Simulation summary

At the OFR2 level, Sb_Sn in ordered Sn₀.₂Si₀.₈ in Imm2 (site fraction 1/10) shows a calculated maximum gap around the Fermi energy of 0.211 eV and a calculated highest occupied to lowest unoccupied eigenvalue gap of 0.000 eV.

At the r2SCAN+D3(BJ) level, Oᵢ⁰ in Ag1 O2 Yb1 in R3̄m (calculated in a cell of 28 atoms) shows a density of electronic states g(E) within roughly 0.4 eV on either side of the Fermi level of 2.267 states/eV per atom.

According to PBEsol, Cd_Ga in Ga3 O14 Sb1 Si2 Sr3 in P321 (site fraction 1/6) has a total spin moment ms of the cell of 1 μB and a maximum local spin moment of 0.193 μB.

At the MACE-MPA-0 (machine-learned potential) level, Al_As⁰ (site 2 of 3) in Al1 As3 Ga5 Sb3 in Pm (pure-element reservoirs, 24-atom supercell) shows a defect formation enthalpy ΔHf of 1.36 eV.

According to SevenNet-l3i5 (machine-learned potential), O1 Pt6 S7 in R32 has a cell volume per atom of 19.3 A^3/atom.

According to HSE06, Te_Se in In1 Pd5 Se1 in P4/mmm (site fraction 1/4) (remark: doubtful: it includes the strain energy of another functional's geometry) has a substitutional energy of -0.34 eV.

At the r2SCAN+D3(BJ)-ATM level, the (010) face of Cu1 La3 Pt1 in C2/m (d_slab = 8.1 Å) shows a density of electronic states g(E) within roughly 0.2 eV on either side of the Fermi level of 0.942 states/eV per atom.

According to r2SCAN, Hg_Sb in Cr1 Sb1 Se3 in Pnma (site fraction 1/8) has a total spin moment ms of the cell of 23 μB and a maximum local spin moment of 3.053 μB.